Computed values

We ran r²SCAN on ScZr5ZnSb in Immm and found that its shear modulus is 48 GPa and its Young's modulus E is 125 GPa. We ran r²SCAN on ordered In<sub>1.5</sub>Ga<sub>0.5</sub>O<sub>3</sub> in Ia-3, no. 206 and found that its shear modulus is 72 GPa and its Young's modulus E is 190 GPa. We ran r²SCAN on Zn<sub>9</sub>Ge<sub>8</sub>Ta<sub>2</sub>O<sub>30</sub> in R-3, no. 148 and found that its shear modulus is 60 GPa and its Young's modulus E is 162 GPa. We ran r²SCAN on Al<sub>4</sub>Zr<sub>12</sub>N<sub>9</sub> in P-62m, no. 189 and found that its shear modulus is 82 GPa and its Young's modulus E is 214 GPa. We ran r²SCAN+U on nickel(II) metavanadate in P2/m, no. 10 and found that its shear modulus is 31 GPa and its Young's modulus E is 79 GPa. When ordered MnGe<sub>0.75</sub>Si<sub>0.25</sub> in R3, no. 146 is calculated with r²SCAN, the shear modulus is 81 GPa and the Young's modulus E is 191 GPa. When Ru<sub>3</sub>Ga<sub>2</sub>Sb<sub>5</sub> in I-43m, no. 217 is calculated with r²SCAN+rVV10, the shear modulus is 93 GPa and the Young's modulus E is 228 GPa. We ran r²SCAN+rVV10 on Ta<sub>14</sub>W<sub>2</sub>Sb in I4/mmm, no. 139 and found that its shear modulus is 65 GPa and its Young's modulus E is 178 GPa. We ran r²SCAN on RaGe<sub>4</sub>O<sub>9</sub> in P-6c2, no. 188 and found that its shear modulus is 55 GPa and its Young's modulus E is 142 GPa. When Hf<sub>11</sub>Nb<sub>5</sub>N<sub>16</sub> in I4mm, no. 107 is calculated with PBEsol, the shear modulus is 157 GPa and the Young's modulus E is 399 GPa. When ReSbO5 in P212121 is calculated with r²SCAN, the shear modulus is 7 GPa and the Young's modulus E is 17 GPa. When Mg<sub>2</sub>Ir<sub>2</sub>Ga in I4/mmm, no. 139 is calculated with r²SCAN, the shear modulus is 76 GPa and the Young's modulus E is 185 GPa. When Ba<sub>3</sub>Y<sub>2</sub>O<sub>6</sub> in R-3c, no. 167 is calculated with r²SCAN, the shear modulus is 41 GPa and the Young's modulus E is 105 GPa. We ran r²SCAN on Sc<sub>3</sub>Se<sub>3</sub>S in I4<sub>1</sub>32, no. 214 and found that its shear modulus is 44 GPa and its Young's modulus E is 107 GPa. We ran r²SCAN on ErHfN2 in Fd-3m and found that its shear modulus is 174 GPa and its Young's modulus E is 418 GPa. When CdZn<sub>2</sub>As<sub>2</sub> in P4<sub>2</sub>/nmc, no. 137 is calculated with r²SCAN, the shear modulus is 24 GPa and the Young's modulus E is 64 GPa.